Calculated properties

Formula & Symmetry & Case & Method & Remark & Formation energy [eV] \\
\hline
BaCuAsS4 & #82 & neutral As(Cu) center, 28-atom cell, chemical potentials of the pure elements & r2SCAN+D3(BJ)-ATM & - & 0.7 \\
LaYO3 & #187 & neutral V(Y) center, 45-atom cell, chemical potentials of the pure elements & r²SCAN & - & 12.9 \\
Zr2CoNi9 & #123 & neutral V(Ni) center (site 1 of 4), 48-atom cell, chemical potentials of the pure elements & GGA-PBEsol & - & 1.9 \\
SnGeSi & I-4m2 & neutral Ge vacancy, 30-atom cell, from the pure elements & GAM & doubtful: it includes the strain energy of another functional's geometry & 2.1 \\